First-principles data

Task: estimate the HSE06 on r2SCAN geometries result for an O atom (bonded to 1 In, 1 Ga and 2 Zn; 3.79 Å from the defect) at an O vacancy holding two H (charge +2; as one H on metal and a hydroxyl; the missing O was bonded to 2 In, 1 Ga and 1 Zn; nearest metals Zn at 2.0 Å, Ga at 2.1 Å, In at 2.6 Å, In at 2.7 Å and Ga at 3.3 Å) in low-density amorphous InGaZnO4 (4.75 g/cm³) (remark: such values missed their lab check; a learned potential made the glass).
Answer: ¹⁷O QCC (C_Q) -2.70 MHz

Task: estimate the RPBE-D3//r2SCAN+rVV10 result for SiF4 on α-cristobalite SiO2(101) with 4.9 single silanols per nm² (adsorbed as the whole molecule, 0.61 per square nanometre) (remark: the same calculation in r2SCAN+rVV10 missed its lab check).
Answer: electronic adsorption energy ΔE_ads, exothermic negative -0.22 eV